With r2SCAN+rVV10, we obtain for V_S⁰ in Pd2S3 in Pmmn a change in net spin moment caused by a single vacancy of 0.00 μB.

With r²SCAN, we obtain for ZnTeO4 in P2/c a heat of formation of -1.25 eV per atom.

Calculations on MnFeSi in Pnma with r²SCAN yield a magnetic moment per atom of 1.68 μB per atom.

Calculations on F vacancy in NH4Cd2ClF4 in Pmmn with the study of a defect in DD-RSH-CAM (with r2SCAN's lattice and size correction) yield an E_C − E_D (DD-RSH-CAM) of 1.17 eV, a DD-RSH-CAM acceptor transition level of the defect relative to the valence band maximum of 5.33 eV and a min(E_T − E_V, E_C − E_T) for the deepest defect level in DD-RSH-CAM of 1.17 eV.